Simulation summary

PET-MAD-S 1.6 (machine-learned potential) predicts that orthorhombic Li2Ga (Cmcm, #63) (+1% [010] uniaxial strain) has a lowest optical phonon frequency at Γ (imaginary shown as negative) of 78.69 1/cm.
DFT (PBEsol) predicts that orthorhombic CdBe4S2Se3 (Imm2, #44) (-3% [010] uniaxial strain) has a static dielectric constant ε0 of 9.0.
DFT (PBEsol) predicts that trigonal HfNb3Mo2N6 (P3m1, #156) (remark: without LO-TO splitting) has an ω_max(Γ) of 651 1/cm.
r2SCAN meta-GGA predicts that cubic IrPS (P213, #198) (+1.2% [001] uniaxial strain) has a volume of 15.3 A^3/atom.
rVV10 gives trigonal InGa3Te2S2 (P3m1, #156) (pressurized to 1.5 GPa) a volume of 26.8 A^3/atom.
HSE06 hybrid DFT gives monoclinic CsNaLi2Sn2S4 (Cm, #8) a computed smallest direct gap of 2.373 eV.
PET-OMat-S (machine-learned potential) gives rhombohedral Al5P3BiSb (R3m, #160) a G_VRH of 31.39 GPa, a Hill-averaged Young's modulus of 80.10 GPa, an elastic stiffness constant C11 of 99.75 GPa, an elastic stiffness constant C12 of 34.81 GPa, an elastic stiffness constant C13 of 36.83 GPa and an elastic stiffness constant C33 of 122.9 GPa.
GFN1-xTB (tight binding) predicts that orthorhombic SnGe2 (Imm2, #44) has a lowest optical phonon frequency at Γ (imaginary shown as negative) of 40.53 1/cm.